When n-type carriers in Ag2MgSiSe4 in I-42m is calculated with HSE06 + SOC, the largest ratio of power factor to scattering time at 300 K is 1.7 ×10¹⁰ W/(m K² s), the largest ratio of power factor to scattering time at 600 K is 4.6 ×10¹⁰ W/(m K² s) and the largest ratio of power factor to scattering time at 900 K is 8.2 ×10¹⁰ W/(m K² s).
We ran r2SCAN + SOC on n-type carriers in Ag6Te2Se in C2/m (remark: The undoped crystal's own electrons and holes change the coefficient by 10 μV/K or more up to 10¹⁸ per cm³ at 300 K, up to 10¹⁹ at 600 K and up to 10¹⁹ at 900 K, and the second set's often at heavier doping and lower temperature too. Those values hang on the gap, and on giving electrons and holes the same relaxation time. r2SCAN usually makes a gap too narrow. HSE06 gives these bands a gap of 0.07 eV) and found that its largest ratio of power factor to scattering time at 300 K with a thermopower of at least 100 μV/K in magnitude is 2.4 ×10¹⁰ W/(m K² s) and its largest ratio of power factor to scattering time at 600 K with a thermopower of at least 100 μV/K in magnitude is 5.5 ×10¹⁰ W/(m K² s).
When hole carriers in BiAlF6 in R-3 is calculated with HSE06 + SOC (remark: The holes are so heavy that they may hop rather than move in bands, which the calculation assumes), the largest ratio of power factor to scattering time at 300 K is 11 ×10¹⁰ W/(m K² s), the largest ratio of power factor to scattering time at 600 K is 13 ×10¹⁰ W/(m K² s) and the largest ratio of power factor to scattering time at 900 K is 11 ×10¹⁰ W/(m K² s).
We ran HSE06 + SOC on electrons in SnGeO3 in R-3 and found that its largest ratio of power factor to scattering time at 300 K is 19 ×10¹⁰ W/(m K² s), its largest ratio of power factor to scattering time at 600 K is 38 ×10¹⁰ W/(m K² s) and its largest ratio of power factor to scattering time at 900 K is 55 ×10¹⁰ W/(m K² s).